- α-cristobalite SiO2(101) with 4.9 single silanols per nm², O atom (in C4H10AlO4; bonded to H and O) of the adsorbed product of the step O-AlMe(OiPr)* + O3 → O-AlMe(OCMe2-OOOH)* (earlier: AlMe2(OiPr) monomer binds at O-H and loses Me as CH4), coverage 0.61 per nm²: PBEsol ΔSCF on r²SCAN+rVV10 geometries (remark: its lab check passed, but had no case like this; the product may have lower forms; less sure, as electrons probably drifted into a level that the hole pulls down) BE(O 1s) relative to E_vac of the surface prior to adsorption (single-line experimental calibration) 539.08 eV, O 1s binding energy shift relative to the substrate peak 1.14 eV